A Ta-on-Rh substitution in RhSi (space group Pnma, #62) was studied in DFT (r2SCAN), where its Bader charge of Ta equals 1.25 e, its magnetic moment of Ta equals 0 μB, its relaxation volume equals 6.8 Å³, its shortest Ta-Si distance equals 2.54 Å and its shortest Ta-Rh distance equals 2.69 Å.